DFT results

We ran r2SCAN meta-GGA on a sheet of CdZnCl4 and found that its valence band maximum below the vacuum level is 8.28 eV. When Ag2Sb2S3Te3 (Cm, #8) is calculated with MACE-MPA-0 (machine-learned potential), the cell volume per atom is 29.3 A^3/atom.